Calculated properties

| formula | system | method | remark | result |
|---|---|---|---|---|
| amorphous In-Zn-O with In:Zn = 1:1 | Zn atom (bonded to 4 O; 2.13 Å from the defect) at an O vacancy (charge +2; the missing O was bonded to 1 In and 2 Zn; nearest metals Zn at 2.1 Å, Zn at 2.1 Å, In at 2.5 Å, In at 3.4 Å and Zn at 3.5 Å) | r²SCAN | such values missed their lab check; a learned potential made the glass | ⁶⁷Zn quadrupolar coupling constant C_Q -17.7 MHz; quadrupolar asymmetry 0.41 |
| amorphous 2:1:3 indium-gallium-zinc oxide | Zn atom (bonded to 4 O; 3.91 Å from the defect) at interstitial H (charge -1; as H on metal; nearest metals Zn at 1.6 Å, In at 1.9 Å, In at 3.1 Å, In at 3.3 Å and Zn at 3.5 Å) | r²SCAN | such values missed their lab check; a learned potential made the glass; usually not the lowest form at this charge | ⁶⁷Zn quadrupolar coupling constant C_Q 22.1 MHz; quadrupolar asymmetry 0.30 |
| amorphous In-Zn-O with In:Zn = 1:2 | Zn atom (bonded to 4 O; 2.38 Å from the defect) at interstitial H (charge -1; as a hydroxyl; nearest metals Zn at 2.4 Å, Zn at 2.5 Å, In at 2.9 Å, Zn at 3.0 Å and In at 3.1 Å) | HSE06 on r2SCAN geometries | such values missed their lab check; a learned potential made the glass; it may ionize in a larger cell; metals trap two of the electrons, and in HSE06 such forms are almost never as stable as charge +1; includes a lasting rearrangement of the glass; the sign means little, as η is near 1 | ⁶⁷Zn quadrupolar coupling constant C_Q 19.4 MHz |
| amorphous Ga-Zn-O with Ga:Zn = 1:2 | Zn atom (bonded to 4 O at 1.93 to 2.06 Å), pristine structure from quench run 4 | HSE06 on r2SCAN geometries | such values missed their lab check; a learned potential made the glass; the sign means little, as η is near 1 | ⁶⁷Zn quadrupolar coupling constant C_Q -18.1 MHz |
| amorphous In-Zn oxide (In:Zn = 1:5) | Zn atom (bonded to 5 O; 3.75 Å from the defect) at an O vacancy (charge 0; the missing O was bonded to 1 In and 3 Zn; nearest metals Zn at 1.7 Å, Zn at 1.9 Å, Zn at 2.0 Å, In at 2.6 Å and Zn at 3.1 Å) | LAK on r2SCAN geometries | such values missed their lab check; a learned potential made the glass; it may ionize in a larger cell | ⁶⁷Zn quadrupolar coupling constant C_Q -21.5 MHz |
| amorphous 1:1:2 indium-gallium-zinc oxide | Zn atom (bonded to 4 O at 1.94 to 2.14 Å) (the lower in coupling of 2 such), pristine structure from quench run 7 | r²SCAN | such values missed their lab check; a learned potential made the glass | ⁶⁷Zn quadrupolar coupling constant C_Q -22.3 MHz; quadrupolar asymmetry 0.29 |
| amorphous Ga-Zn-O with Ga:Zn = 1:1 | Zn atom (bonded to 4 O; 2.61 Å from the defect) at an O vacancy holding two H (charge +2; as one H on metal and a hydroxyl; the missing O was bonded to 2 Ga and 1 Zn; nearest metals Ga at 1.8 Å, Zn at 2.2 Å, Ga at 2.9 Å, Zn at 3.1 Å and Ga at 3.2 Å) | HSE06 on r2SCAN geometries | such values missed their lab check; a learned potential made the glass | ⁶⁷Zn quadrupolar coupling constant C_Q 28.5 MHz |
| amorphous 3:2:1 indium-gallium-zinc oxide | Zn atom (bonded to 4 O and 1 H; to 5 O without the defect; 1.76 Å from the defect) at an O vacancy with one H 2.9 Å away (charge -1; as H on metal; the missing O was bonded to 1 In, 1 Ga and 2 Zn; the metals nearest to the vacant site are Ga at 1.7 Å, In at 1.9 Å, Zn at 2.2 Å, Zn at 2.3 Å and In at 3.6 Å) | r²SCAN | such values missed their lab check; a learned potential made the glass; it may ionize in a larger cell; metals trap two of the electrons, and in HSE06 such forms are almost never as stable as charge +1 | ⁶⁷Zn quadrupolar coupling constant C_Q 12.4 MHz; quadrupolar asymmetry 0.30 |
| amorphous In-Zn oxide (In:Zn = 5:1) | Zn atom (bonded to 5 O at 1.93 to 2.36 Å), defect-free, quenched sample 3 | HSE06 on r2SCAN geometries | such values missed their lab check; a learned potential made the glass | ⁶⁷Zn quadrupolar coupling constant C_Q 17.7 MHz |
| amorphous Ga-Zn-O with Ga:Zn = 2:1 | Zn atom (neighbours O at 1.93, 1.94, 1.99 and 2.05 Å; nearest metal Zn at 2.68 Å; 2.5 Å from the defect) at interstitial H (charge +1; as a hydroxyl; nearest metals Ga at 2.4 Å, Zn at 2.5 Å, Ga at 2.6 Å, Ga at 3.0 Å and Ga at 3.1 Å) | LAK on r2SCAN geometries | such values missed their lab check; a learned potential made the glass; the sign means little, as η is near 1 | ⁶⁷Zn quadrupolar coupling constant C_Q -18.2 MHz; quadrupolar asymmetry 0.91 |
| amorphous 2:1:2 indium-gallium-zinc oxide | Zn atom (bonded to 4 O at 1.92 to 2.13 Å), pristine structure from quench run 7 | r²SCAN | such values missed their lab check; a learned potential made the glass | ⁶⁷Zn quadrupolar coupling constant C_Q 26.8 MHz; quadrupolar asymmetry 0.42 |
| amorphous In-Ga-Zn oxide (In:Ga:Zn = 1:4:1) | Zn atom (bonded to 4 O at 1.90 to 2.00 Å), defect-free, quenched sample 6 | HSE06 on r2SCAN geometries | such values missed their lab check; a learned potential made the glass | ⁶⁷Zn quadrupolar coupling constant C_Q -13.6 MHz |
| amorphous 1:2:1 indium-gallium-zinc oxide | Zn atom (bonded to 4 O; 2.84 Å from the defect) at interstitial H (charge +1; as a hydroxyl; nearest metals Zn at 2.4 Å, Ga at 2.5 Å, In at 2.7 Å, Zn at 2.8 Å and Zn at 2.9 Å) | r²SCAN | such values missed their lab check; a learned potential made the glass | ⁶⁷Zn quadrupolar coupling constant C_Q -23.2 MHz; quadrupolar asymmetry 0.14 |
| amorphous 5:1:3 indium-gallium-zinc oxide | Zn atom (bonded to 4 O; 2.95 Å from the defect) at interstitial H (charge -1; as a hydroxyl; nearest metals In at 2.3 Å, Zn at 2.5 Å, In at 2.5 Å, In at 2.7 Å and Zn at 3.0 Å) | LAK on r2SCAN geometries | such values missed their lab check; a learned potential made the glass; metals trap two of the electrons, and in HSE06 such forms are almost never as stable as charge +1; includes a lasting rearrangement of the glass | ⁶⁷Zn quadrupolar coupling constant C_Q -18.0 MHz |
| amorphous Ga-Zn oxide (Ga:Zn = 1:5) | Zn atom (bonded to 4 O; to 5 O without the defect; 3.22 Å from the defect) at an O vacancy holding two H (charge 0; as two H on metals; the missing O was bonded to 4 Zn; nearest metals Zn at 1.6 Å, Zn at 2.1 Å, Zn at 2.1 Å, Zn at 2.7 Å and Zn at 3.5 Å) | HSE06 on r2SCAN geometries | such values missed their lab check; a learned potential made the glass; includes a lasting rearrangement of the glass | ⁶⁷Zn quadrupolar coupling constant C_Q -33.1 MHz |
| amorphous 1:3:6 indium-gallium-zinc oxide | Zn atom (bonded to 4 O; 3.77 Å from the defect) at an O vacancy (charge 0; the missing O was bonded to 1 Ga and 2 Zn; nearest metals Zn at 1.3 Å, Ga at 1.6 Å, Ga at 2.8 Å, Zn at 2.9 Å and Zn at 3.4 Å) | LAK on r2SCAN geometries | such values missed their lab check; a learned potential made the glass; the sign means little, as η is near 1 | ⁶⁷Zn quadrupolar coupling constant C_Q 18.1 MHz |